DFT results

Task: estimate the vdW-DF3-opt1 result for the (101) surface of La2Pd2Ge in P4/mbm (10.6 Å film) (remark: doubtful: it includes the strain energy of another functional's geometry).
Answer: γ_surf 1.2 J m⁻²

Q: What does PET-OMat-S (machine-learned potential) give for a (010) slab of monoclinic TaNb3As2P2 in Cm, no. 8 (d_slab = 5.1 Å)?
A: The γ_surf is 2.3 J m⁻².

Task: estimate the HSEsol+SOC result for a (100) slab of tetragonal In2Ga3P5 in I-4m2, no. 119 (d_slab = 4.0 Å) (remark: doubtful: it includes the strain energy of another functional's geometry).
Answer: γ_surf 0.7 J m⁻²

Task: estimate the r²SCAN result for a (010) slab of orthorhombic Cu2SiTe3 in Fdd2, no. 43 (d_slab = 18.7 Å) (remark: doubtful: it includes the strain energy of another functional's geometry).
Answer: γ_surf 0.4 J m⁻²

Q: What does HSE06 give for a (100) slab of tetragonal LaNiGe3 in I4mm, no. 107 (d_slab = 6.6 Å) (remark: doubtful: it includes the strain energy of another functional's geometry)?
A: The γ_surf is 0.9 J m⁻².

Q: What does PET-MAD-S 1.6 (machine-learned potential) give for a (10-10) slab of hexagonal YCuIn in P-62m, no. 189 (d_slab = 12.9 Å)?
A: The γ_surf is 1.4 J m⁻².

Q: What does r²SCAN+SOC give for a (100) slab of orthorhombic Ba6Au2Al in Fmmm, no. 69 (d_slab = 11.4 Å) (remark: doubtful: it includes the strain energy of another functional's geometry)?
A: The γ_surf is 0.4 J m⁻².

Q: What does PET-OMat-S (machine-learned potential) give for a (001) slab of monoclinic Pd3Ag2Sn in P2/m, no. 10 (d_slab = 20.8 Å)?
A: The γ_surf is 0.9 J m⁻².

Q: What does HSE06 give for the (001) surface of RuNiSi in Pnma (10.4 Å film) (remark: doubtful: it includes the strain energy of another functional's geometry)?
A: The γ_surf is 2.7 J m⁻².

Q: What does MACE-MPA-0 (machine-learned potential) give for a (001) slab of tetragonal MnAlSi in P4/nmm, no. 129 (d_slab = 17.1 Å)?
A: The γ_surf is 1.6 J m⁻².

Q: What does PET-OMat-S+D3(BJ) (machine-learned potential) give for a (11-20) slab of trigonal In3GaAs4 in P3m1, no. 156 (d_slab = 6.3 Å)?
A: The γ_surf is 0.6 J m⁻².

Q: What does vdW-DF3-opt2 give for the (11-20) surface of NaYSSe in R3m (4.0 Å film) (remark: doubtful: it includes the strain energy of another functional's geometry)?
A: The γ_surf is 0.7 J m⁻².

Q: What does r²SCAN give for a (010) slab of orthorhombic TiRuSi in Pnma, no. 62 (d_slab = 7.9 Å)?
A: The γ_surf is 2.6 J m⁻².

Task: estimate the r²SCAN+D3(BJ)-ATM result for a (100) slab of monoclinic YAgS2 in C2, no. 5 (d_slab = 10.0 Å).
Answer: γ_surf 0.7 J m⁻²

Task: estimate the r²SCAN result for a (10-10) slab of trigonal Mg6IrPd2 in P-3m1, no. 164 (d_slab = 7.9 Å).
Answer: γ_surf 1.2 J m⁻²

Task: estimate the PBEsol result for a (11-20) slab of rhombohedral Ru2Ir2CuAl3 in R-3m, no. 166 (d_slab = 10.5 Å).
Answer: γ_surf 2.5 J m⁻²

Task: estimate the PBEsol result for a (100) slab of orthorhombic AgSbS in Pnma, no. 62 (d_slab = 18.5 Å).
Answer: γ_surf 0.3 J m⁻²

Q: What does PET-MAD-S 1.6 (machine-learned potential) give for a (100) slab of tetragonal Ag2HgSiSe4 in I-42m, no. 121 (d_slab = 5.8 Å)?
A: The γ_surf is 0.4 J m⁻².

Task: estimate the HSEsol result for the (111) surface of TiRh3 in Pm-3m (13.2 Å film) (remark: doubtful: it includes the strain energy of another functional's geometry).
Answer: γ_surf 2.6 J m⁻²

Task: estimate the SevenNet-0 (machine-learned potential) result for a (100) slab of tetragonal Hf2NiZnN in P4/nmm, no. 129 (d_slab = 6.8 Å).
Answer: γ_surf 1.2 J m⁻²

Task: estimate the PBEsol result for a (10-10) slab of trigonal Sc2Hf3N4 in P-3m1, no. 164 (d_slab = 5.5 Å).
Answer: γ_surf 2.9 J m⁻²

Task: estimate the PBEsol result for a (010) slab of orthorhombic RuCo4Ni in Amm2, no. 38 (d_slab = 5.0 Å).
Answer: γ_surf 3.0 J m⁻²

Q: What does PBEsol give for a (110) slab of orthorhombic LaY3In2 in Pmc2_1, no. 26 (d_slab = 14.0 Å)?
A: The γ_surf is 1.1 J m⁻².

Task: estimate the r²SCAN result for the (101) surface of RhNi4 in I4/m (9.0 Å film).
Answer: γ_surf 2.5 J m⁻²